According to mTASK, a (101)-oriented LaYAu4 surface [P4/mmm, tetragonal] (10.4 Å thick film) has a DOS near E_F (about ±0.2 eV) of 0.382 states/eV per atom.

At the TM level, a (010)-oriented Co4Ni surface [Immm, orthorhombic] (7.0 Å thick film) shows a DOS near E_F (about ±0.2 eV) of 1.009 states/eV per atom, a spin polarisation of the electronic states near the Fermi level of -69.51 % and a highest spin magnetic moment among all atomic sites of 1.875 Bohr magnetons.

At the GGA-PBEsol level, a (0001)-oriented heazlewoodite-type Ni3Se2 surface (4.7 Å thick film) shows a DOS near E_F (about ±0.2 eV) of 1.401 states/eV per atom.

At the HSE03 level, a (11-20)-oriented Co3Ni surface [R-3m, rhombohedral] (6.1 Å thick film) shows a DOS near E_F (about ±0.2 eV) of 0.236 states/eV per atom, a spin polarisation of the electronic states near the Fermi level of 6.47 % and a highest spin magnetic moment among all atomic sites of 2.209 Bohr magnetons.